Compound	Symmetry	Case	Functional	Remark	Result
Pd32N	Pm-3m	without spin polarization	DFT-r2SCAN	-	D_calc 11.67 g/cm^3; E_coh 4.07 eV atom⁻¹; D(E_F) 1.78 per eV per atom
Ba2SiTe4	P21/m	-	derived from a search for surface states (r2SCAN+rVV10)	may differ on a face or cut of like energy	semilocal E_g(surface)/E_g(bulk) 100 %
Bi3SbSe6	P21/m	-	DFT-HSE06	-	calculated E_g^dir 1.22 eV; calculated band gap in the presence of spin-orbit coupling 0.86 eV
Zr13Zn2	P-1	(1-10)-oriented surface	DFT-r2SCAN	-	surface energy per unit area 1.75 J/m2
K2Ga4O7	P-31m	-	an optimally tuned hybrid with spin-orbit coupling	-	calculated energy band gap 6.10 eV
Sc3AsTe	P21/m	-	r2SCAN+rVV10	-	average volume per atom 22.5 Å³/atom
In3GaO6	Ia-3	(111) surface	DFT-r2SCAN	-	surface energy per unit area 0.96 J/m2
Ca2V2O7	C2/m	-	r2SCAN+U	-	D_calc 3.02 g/cm^3; formation energy ΔE_cp relative to the most competing phases -47 meV atom⁻¹